Simulation summary

## CsCl-type cobalt aluminide(110) surface, film 8.0 angstroms in thickness
r²SCAN results
work function: 4.92 eV

## CuBi(11-20) surface in P63/mmc, No. 194, film 4.3 angstroms in thickness
GGA-PBEsol results
work function: 4.07 eV

## Al3Zn(111) surface in Pm-3m, No. 221, film 9.3 angstroms in thickness
GGA-PBEsol results
work function: 3.94 eV

## platinum(II) sulfide, film, in (101) orientation,, around 9 angstroms thick, outermost sulfur swapped out for tellurium
SCAN results
work function: 4.76 eV

## Pb2SSe in R-3m, (11-20) surface, 6.5 Å film
GGA-PBEsol results
work function: 4.43 eV

## BVCGe in R3m, No. 160, atomically thin sheet, 2L
PBE+D3(BJ) results
remark: doubtful
work function: 6.15 eV

## InBAlAs3 in Imm2, (100) surface, 5.7 Å film
LDA results
work function: 4.85 eV

## Mg2PdZn(110) surface in P4/mmm, No. 123, film 4.5 angstroms in thickness
revPBE results
work function: 3.10 eV

## tin selenide, film, in (110) orientation,, around 11 angstroms thick, outermost selenium swapped out for sulfur
LDA results
remark: doubtful: the k-mesh, or the interpolation on it, may be too coarse
work function: 4.32 eV

## CrB-type calcium monosilicide(100) surface, film 9.0 angstroms in thickness
LDA results
work function: 3.50 eV

## NaMoO2(11-20) surface in R-3m, No. 166, film 8.5 angstroms in thickness
WC results
work function: 2.42 eV

## PdNiGe2 in Pmn21, (100) surface, 5.3 Å film
GGA-PBE results
work function: 4.31 eV

## lithium iron arsenide(100) surface in P4/nmm, No. 129, film 9.3 angstroms in thickness
GGA-PBE results
remark: doubtful
work function: 4.17 eV

## α-diplatinum silicide(101) surface, film 9.9 angstroms in thickness
GGA-PBE results
work function: 4.95 eV
lab value: Pt2Si (I4/mmm): work function 5.6 eV

## Pt3Hg in Pm-3m, (111) surface, 11.6 Å film
optB88-vdW results
work function: 5.09 eV

## CrWB2 in Amm2, (010) surface, 4.5 Å film
LDA results
remark: doubtful
work function: 4.87 eV

## alpha-cobalt(10-10) surface, film 6.5 angstroms in thickness
GGA-PBEsol results
work function: 3.75 eV
lab value: Co (P63/mmc): work function 4.97 eV (photoelectric)

## Cu4OSe(110) surface in P-43m, No. 215, film 9.9 angstroms in thickness
GGA-PBEsol results
work function: 5.12 eV

## L10 NiFe in P4/mmm, (110) surface, 7.0 Å film
RPBE results
work function: 4.03 eV

## IrO2 in P42/mnm, (100) surface, 4.5 Å film
GGA-PBEsol results
work function: 5.99 eV

## NiAg, film, in (110) orientation,, around 8 angstroms thick, outermost silver swapped out for copper
GGA-PBEsol results
work function: 4.88 eV

## LiAg(10-10) surface in P63/mmc, No. 194, film 10.2 angstroms in thickness
GGA-PBE results
work function: 3.38 eV

## D019 YAl3 in P63/mmc, (0001) surface, 6.8 Å film
r²SCAN results
work function: 3.69 eV

## TaMoS4 in Pm, No. 6, atomically thin sheet, 1-layer
PBE+D3(BJ) results
work function: 5.89 eV